crystal	theory	a-axis lattice constant [angstrom]	c [angstrom]	crystallographic density Dx [g/cm^3]	mean distance to the closest neighbouring atom [angstrom]	minimum distance from Al to its nearest neighbors [angstrom]	first-shell Al bond distance (max.) [angstrom]
CuAu-I Ga0.5Al0.5As	r²SCAN	4.014	5.665	4.486	2.455	2.453	2.453